DFT-HSE06 predicts that a complex of a vanadium-for-Si substitution and a Si-on-C antisite in 4H-silicon carbide (4H polytype, charge 0, spin 1/2, on the quasi-cubic site of C and the quasi-cubic site of Si, about C1 symmetry, nucleus: Si with 4 C at 1.86 to 1.94 Å, 2.68 Å from the atom with the most spin) (remark: the isotropic part lacks core polarization) has an isotropic hyperfine constant a(²⁹Si) of -24.7 MHz and an anisotropic ²⁹Si hyperfine constant b (A∥ = a + 2b) of -0.93 MHz. DFT-HSE06 predicts that a Te–Al defect pair (TeSi–AlSi) in diamond cubic silicon [No. 227] (charge 0, spin 1/2, about C3v symmetry, nucleus: Si with 4 Si at 2.35 to 2.36 Å, 5.76 Å from the atom with the most spin, mean of 6 alike) (remark: the cell is far too small for this state; the isotropic part lacks core polarization) has an isotropic hyperfine constant a(²⁹Si) of -21.4 MHz and an anisotropic ²⁹Si hyperfine constant b (A∥ = a + 2b) of -0.35 MHz.